Simulation summary

amorphous indium gallium oxide with an atomic In:Ga ratio of 1:1, O atom (bonded to 3 Ga; 1.77 Å from the defect) at interstitial H (charge -1; as a hydroxyl; nearest metals Ga at 2.3 Å, Ga at 2.5 Å, In at 2.6 Å, Ga at 2.6 Å and In at 2.9 Å) by LAK on r²SCAN geometries (remark: such values missed their lab check; a learned potential made the glass; metals trap two of the electrons, and in HSE06 such forms are almost never as stable as charge +1; includes a lasting rearrangement of the glass) → quadrupole coupling C_Q of ¹⁷O 3.74 MHz
amorphous indium zinc oxide with an atomic In:Zn ratio of 1:3, O atom (bonded to 1 In and 2 Zn; to 1 In and 3 Zn without the defect; 2.91 Å from the defect) at interstitial H (charge -1; as a hydroxyl; nearest metals Zn at 2.2 Å, Zn at 2.4 Å, Zn at 2.5 Å, Zn at 2.5 Å and Zn at 2.6 Å) by r2SCAN (remark: such values missed their lab check; a learned potential made the glass; it may ionize in a larger cell; metals trap two of the electrons, and in HSE06 such forms are almost never as stable as charge +1) → quadrupole coupling C_Q of ¹⁷O 5.25 MHz, field-gradient asymmetry η 0.33
amorphous In-Ga-Zn-O (In:Ga:Zn = 1:1:2), O atom (bonded to 1 In, 1 Ga and 1 Zn; 3.69 Å from the defect) at interstitial H (charge +1; as a hydroxyl; nearest metals Zn at 2.4 Å, Zn at 2.6 Å, Zn at 2.8 Å, Ga at 2.9 Å and In at 3.0 Å) by LAK on r²SCAN geometries (remark: such values missed their lab check; a learned potential made the glass; includes a lasting rearrangement of the glass) → quadrupole coupling C_Q of ¹⁷O 4.91 MHz
amorphous In-Ga-Zn-O (In:Ga:Zn = 2:1:3), O atom (bonded to 2 In and 1 Ga at 1.83 to 2.09 Å), non-defective cell, melt-quench realization 7 by LAK on r²SCAN geometries (remark: such values missed their lab check; a learned potential made the glass) → quadrupole coupling C_Q of ¹⁷O 3.66 MHz
amorphous In-Ga-Zn-O (In:Ga:Zn = 1:4:1), O atom (bonded to 2 In and 2 Ga; 3.28 Å from the defect) at interstitial H (charge -1; as H on metal; nearest metals Ga at 1.6 Å, Zn at 2.7 Å, Ga at 3.1 Å, Ga at 3.2 Å and Zn at 3.3 Å) by r2SCAN (remark: such values missed their lab check; a learned potential made the glass; usually not the lowest form at this charge) → quadrupole coupling C_Q of ¹⁷O -3.09 MHz, field-gradient asymmetry η 0.63
InGaZnO4 (amorphous, low density, 5.24 g/cm³), O atom (bonded to 1 In and 2 Ga; 2.92 Å from the defect) at an O vacancy with one H 2.1 Å away (charge -1; as H on metal; the missing O was bonded to 2 Ga and 1 Zn; the metals nearest to the vacant site are Ga at 1.4 Å, Ga at 1.4 Å, Zn at 1.9 Å, Ga at 3.8 Å and In at 3.8 Å) by HSE06 on r²SCAN geometries (remark: such values missed their lab check; a learned potential made the glass; metals trap two of the electrons, and in HSE06 such forms are almost never as stable as charge +1) → quadrupole coupling C_Q of ¹⁷O 6.13 MHz
a-Ga2O3, O atom (bonded to 3 Ga; 2.59 Å from the defect) at interstitial H (charge +1; as a hydroxyl; nearest metals Ga at 2.5 Å, Ga at 2.5 Å, Ga at 2.7 Å, Ga at 2.9 Å and Ga at 3.1 Å) by r2SCAN (remark: such values missed their lab check; a learned potential made the glass) → quadrupole coupling C_Q of ¹⁷O 5.27 MHz, field-gradient asymmetry η 0.25
amorphous indium gallium oxide with an atomic In:Ga ratio of 2:1, O atom (bonded to 2 In and 1 Ga; 2.60 Å from the defect) at an O vacancy holding one H (charge -1; as H on metal; the missing O was bonded to 2 In and 2 Ga; nearest metals In at 1.9 Å, Ga at 1.9 Å, Ga at 2.1 Å, In at 2.6 Å and Ga at 3.5 Å) by r2SCAN (remark: such values missed their lab check; a learned potential made the glass; metals trap two of the electrons, and in HSE06 such forms are almost never as stable as charge +1) → quadrupole coupling C_Q of ¹⁷O 4.91 MHz, field-gradient asymmetry η 0.48
amorphous In-Ga-Zn-O (In:Ga:Zn = 3:1:1), O atom (bonded to 2 In and 1 Ga; to 3 In and 1 Ga without the defect; 3.05 Å from the defect) at an O vacancy (charge +2; the missing O was bonded to 1 In and 2 Ga; nearest metals Ga at 2.1 Å, Ga at 2.2 Å, In at 2.8 Å, In at 3.4 Å and In at 3.5 Å) by r2SCAN (remark: such values missed their lab check; a learned potential made the glass) → quadrupole coupling C_Q of ¹⁷O 3.82 MHz, field-gradient asymmetry η 0.51
amorphous indium zinc oxide with an atomic In:Zn ratio of 5:1, O atom (bonded to 3 In; 2.89 Å from the defect) at an O vacancy holding two H (charge 0; as two H on metals; the missing O was bonded to 3 In; nearest metals In at 1.8 Å, In at 2.2 Å, In at 2.3 Å, In at 3.1 Å and In at 3.3 Å) by LAK on r²SCAN geometries (remark: such values missed their lab check; a learned potential made the glass; includes a lasting rearrangement of the glass) → quadrupole coupling C_Q of ¹⁷O 5.30 MHz
amorphous gallium zinc oxide with an atomic Ga:Zn ratio of 5:1, O atom (bonded to 2 Ga and 1 Zn; 2.89 Å from the defect) at interstitial H (charge -1; as H on metal; nearest metals Ga at 1.5 Å, Ga at 2.7 Å, Ga at 2.8 Å, Ga at 3.2 Å and Zn at 3.4 Å) by r2SCAN (remark: such values missed their lab check; a learned potential made the glass; usually not the lowest form at this charge) → quadrupole coupling C_Q of ¹⁷O 5.42 MHz, field-gradient asymmetry η 0.38
amorphous In-Ga-Zn-O (In:Ga:Zn = 3:2:1), O atom (bonded to 3 In and 1 Zn at 2.00 to 2.27 Å), non-defective cell, melt-quench realization 7 by LAK on r²SCAN geometries (remark: such values missed their lab check; a learned potential made the glass; the sign means little, as η is near 1) → quadrupole coupling C_Q of ¹⁷O 1.38 MHz
amorphous indium zinc oxide with an atomic In:Zn ratio of 1:2, O atom (bonded to 2 In and 2 Zn; 2.75 Å from the defect) at interstitial H (charge -1; as H on metal; nearest metals Zn at 1.6 Å, Zn at 1.9 Å, In at 2.2 Å, Zn at 3.0 Å and In at 3.4 Å) by r2SCAN (remark: such values missed their lab check; a learned potential made the glass; usually not the lowest form at this charge; the sign means little, as η is near 1) → quadrupole coupling C_Q of ¹⁷O -1.44 MHz, field-gradient asymmetry η 0.98
amorphous In-Ga-Zn-O (In:Ga:Zn = 5:1:6), O atom (neighbours Ga at 1.85 Å (which has 4 O), Zn at 1.97 Å (4 O), Zn at 2.10 Å (4 O), In at 2.24 Å (6 O); 3.59 Å from the defect) at an O vacancy (charge 0; the missing O was bonded to 2 In and 2 Zn; nearest metals In at 1.8 Å, In at 1.9 Å, Zn at 2.0 Å, Zn at 2.6 Å and Ga at 3.7 Å) by r2SCAN (remark: such values missed their lab check; a learned potential made the glass) → quadrupole coupling C_Q of ¹⁷O -2.40 MHz, field-gradient asymmetry η 0.40
amorphous indium gallium oxide with an atomic In:Ga ratio of 1:5, O atom (bonded to 1 In and 2 Ga; 3.89 Å from the defect) at interstitial H (charge -1; as a hydroxyl; nearest metals Ga at 2.6 Å, Ga at 2.6 Å, Ga at 2.8 Å, Ga at 2.8 Å and In at 3.0 Å) by LAK on r²SCAN geometries (remark: such values missed their lab check; a learned potential made the glass; the structure isn't a minimum in HSE06; metals trap two of the electrons, and in HSE06 such forms are almost never as stable as charge +1; includes a lasting rearrangement of the glass) → quadrupole coupling C_Q of ¹⁷O 4.63 MHz
amorphous gallium zinc oxide with an atomic Ga:Zn ratio of 1:2, O atom (bonded to 1 Ga and 3 Zn; 3.51 Å from the defect) at an O vacancy (charge +2; the missing O was bonded to 1 Ga and 3 Zn; nearest metals Zn at 2.3 Å, Zn at 2.8 Å, Zn at 3.3 Å, Zn at 3.3 Å and Zn at 3.6 Å) by HSE06 on r²SCAN geometries (remark: such values missed their lab check; a learned potential made the glass; includes a lasting rearrangement of the glass) → quadrupole coupling C_Q of ¹⁷O 2.98 MHz
amorphous indium zinc oxide with an atomic In:Zn ratio of 1:1, O atom (bonded to 1 In and 2 Zn; 3.40 Å from the defect) at an O vacancy with one H 4.2 Å away (charge +1; as H on metal; the missing O was bonded to 3 In and 1 Zn; the metals nearest to the vacant site are In at 2.0 Å, In at 2.3 Å, In at 2.5 Å, Zn at 2.6 Å and Zn at 2.6 Å) by LAK on r²SCAN geometries (remark: such values missed their lab check; a learned potential made the glass) → quadrupole coupling C_Q of ¹⁷O 2.84 MHz
amorphous In-Ga-Zn-O (In:Ga:Zn = 2:1:2), O atom (bonded to 2 Ga and 1 Zn; 3.36 Å from the defect) at two interstitial H from a split H2 (charge 0; as one H on metal and a hydroxyl; the metals nearest to either H are In at 1.9 Å, Zn at 2.4 Å, Zn at 2.4 Å, Zn at 2.5 Å and Zn at 2.5 Å) by LAK on r²SCAN geometries (remark: such values missed their lab check; a learned potential made the glass) → quadrupole coupling C_Q of ¹⁷O 3.61 MHz
a-In2O3, O atom (bonded to 4 In; 3.02 Å from the defect) at an O vacancy (charge 0; the missing O was bonded to 3 In; nearest metals In at 1.8 Å, In at 2.0 Å, In at 2.6 Å, In at 3.5 Å and In at 3.8 Å) by LAK on r²SCAN geometries (remark: such values missed their lab check; a learned potential made the glass; the structure isn't a minimum in HSE06) → quadrupole coupling C_Q of ¹⁷O 1.22 MHz
amorphous In-Ga-Zn-O (In:Ga:Zn = 2:3:1), O atom (bonded to 3 Ga; 3.45 Å from the defect) at interstitial H (charge -1; as a hydroxyl; nearest metals Ga at 2.4 Å, Ga at 2.5 Å, In at 2.6 Å, Ga at 2.7 Å and In at 2.9 Å) by HSE06 on r²SCAN geometries (remark: such values missed their lab check; a learned potential made the glass; it may ionize in a larger cell; metals trap two of the electrons, and in HSE06 such forms are almost never as stable as charge +1) → quadrupole coupling C_Q of ¹⁷O 4.40 MHz
amorphous gallium zinc oxide with an atomic Ga:Zn ratio of 2:1, O atom (bonded to 3 Ga; 2.88 Å from the defect) at interstitial H (charge -1; as H on metal; nearest metals Ga at 1.6 Å, Zn at 2.1 Å, Zn at 2.8 Å, Ga at 2.9 Å and Zn at 3.5 Å) by r2SCAN (remark: such values missed their lab check; a learned potential made the glass; usually not the lowest form at this charge; includes a lasting rearrangement of the glass) → quadrupole coupling C_Q of ¹⁷O 6.08 MHz, field-gradient asymmetry η 0.29
amorphous In-Ga-Zn-O (In:Ga:Zn = 4:1:1), O atom (bonded to 4 In; to 3 In without the defect; 3.82 Å from the defect) at interstitial H (charge +1; as a hydroxyl; nearest metals Ga at 2.3 Å, Ga at 2.6 Å, In at 2.7 Å, Zn at 3.2 Å and In at 3.2 Å) by r2SCAN (remark: such values missed their lab check; a learned potential made the glass) → quadrupole coupling C_Q of ¹⁷O 2.81 MHz, field-gradient asymmetry η 0.55
amorphous In-Ga-Zn-O (In:Ga:Zn = 1:3:6), O atom (bonded to 2 Ga and 1 Zn; to 2 Ga and 2 Zn without the defect; 2.47 Å from the defect) at an O vacancy (charge 0; the missing O was bonded to 1 Ga and 3 Zn; nearest metals Ga at 1.6 Å, Zn at 1.6 Å, Zn at 2.1 Å, Zn at 2.4 Å and Ga at 3.4 Å) by r2SCAN (remark: such values missed their lab check; a learned potential made the glass; the sign means little, as η is near 1) → quadrupole coupling C_Q of ¹⁷O -3.41 MHz, field-gradient asymmetry η 0.93
amorphous gallium zinc oxide with an atomic Ga:Zn ratio of 1:5, O atom (bonded to 1 Ga and 2 Zn at 1.84 to 1.96 Å), non-defective cell, melt-quench realization 5 by LAK on r²SCAN geometries (remark: such values missed their lab check; a learned potential made the glass) → quadrupole coupling C_Q of ¹⁷O 3.76 MHz
amorphous In-Ga-Zn-O (In:Ga:Zn = 10:1:1), O atom (bonded to 4 In; 3.34 Å from the defect) at an O vacancy holding one H (charge +1; as H on metal; the missing O was bonded to 3 In and 1 Ga; nearest metals Ga at 1.9 Å, In at 2.3 Å, In at 2.5 Å, In at 2.8 Å and In at 3.5 Å) by r2SCAN (remark: such values missed their lab check; a learned potential made the glass) → quadrupole coupling C_Q of ¹⁷O 3.60 MHz, field-gradient asymmetry η 0.44
amorphous In-Ga-Zn oxide (In:Ga:Zn = 1:3:2), O atom (bonded to 2 Ga and 1 Zn at 1.83 to 2.03 Å), defect-free, quenched sample 6 by LAK on r²SCAN geometries (remark: such values missed their lab check; a learned potential made the glass) → quadrupole coupling C_Q of ¹⁷O 5.05 MHz
amorphous In-Ga oxide (In:Ga = 1:2), O atom (bonded to 2 In and 1 Ga at 1.87 to 2.11 Å), defect-free, quenched sample 8 by r²SCAN with semicore states (remark: such values missed their lab check; a learned potential made the glass) → quadrupole coupling C_Q of ¹⁷O 5.42 MHz
amorphous In-Ga-Zn-O (In:Ga:Zn = 1:2:1), O atom (bonded to 3 Ga and 1 Zn; 3.06 Å from the defect) at an O vacancy (charge +2; the missing O was bonded to 2 Ga and 1 Zn; nearest metals Ga at 2.5 Å, Zn at 2.7 Å, Ga at 2.7 Å, Ga at 2.9 Å and Ga at 3.1 Å) by HSE06 on r²SCAN geometries (remark: such values missed their lab check; a learned potential made the glass) → quadrupole coupling C_Q of ¹⁷O 3.14 MHz
amorphous indium zinc oxide with an atomic In:Zn ratio of 2:1, O atom (bonded to 3 In and 1 Zn at 2.03 to 2.19 Å), non-defective cell, melt-quench realization 6 by LAK on r²SCAN geometries (remark: such values missed their lab check; a learned potential made the glass) → quadrupole coupling C_Q of ¹⁷O 1.12 MHz
amorphous In-Ga-Zn oxide (In:Ga:Zn = 1:1:4), O atom (bonded to 2 In and 2 Zn; 3.24 Å from the defect) at an O vacancy holding one H (charge +1; as H on metal; the missing O was bonded to 2 In and 2 Zn; nearest metals In at 1.9 Å, Zn at 2.0 Å, Zn at 2.2 Å, In at 3.0 Å and Ga at 3.0 Å) by LAK on r²SCAN geometries (remark: such values missed their lab check; a learned potential made the glass) → quadrupole coupling C_Q of ¹⁷O -2.24 MHz